First-principles data

According to r²SCAN+rVV10, monolayer WS2 on monolayer MoS2 at 0° twist with AbA CaC stacking (sites labeled bottom to top, uppercase for anions and lowercase for cations, strained to the same lattice parameter) (remark: not checked against measurements) has an E_v(Γ) vs. top-surface vacuum level of -5.569 eV, a contribution of layer 1 from the bottom to the valence band maximum of 43 %, a contribution of layer 2 from the bottom to the valence band maximum of 57 %, an E_CBM at K w.r.t. the vacuum above the top surface of -4.307 eV, a contribution of layer 1 from the bottom to the conduction band minimum of 100 % and a contribution of layer 2 from the bottom to the conduction band minimum of 0.00 %.